compound	symmetry	case	experimental value	method	remark	result
InAl2GeO6	R-3	-	-	r2SCAN+U	-	total magnetic moment per atom 0.00 μ_B/atom
RuPoBr6	P-31m	-	-	r2SCAN+rVV10	-	theoretical smallest direct gap 1.38 eV
AsTeO4Br	P21/m	-	-	r2SCAN+rVV10	-	formation energy from the elements -1.05 eV per atom
Al2S3	I-42d	(001) facet	-	DFT (r2SCAN)	-	γ_surf 0.25 J m⁻²
Al2TiO4	Fd-3m	-	-	r2SCAN+U	the magnetic order is undecided	total magnetic moment per atom 0.29 μ_B/atom
Zn3Fe2SiS8	P-4	-	-	DFT (r2SCAN)	-	ρ 3.47 g/cm³; decomposition energy (negative if stable) 46 meV atom⁻¹; E_coh 3.74 eV per atom
Cs2S	Fm-3m	-	Cs2S (Pnma): formation enthalpy = -360 kJ/mol, or -1.24 eV/atom (298 K)	DFT (r2SCAN)	-	formation energy from the elements -1.23 eV per atom
AlTiS3	Cm	-	-	r2SCAN+rVV10	-	formation energy from the elements -1.42 eV per atom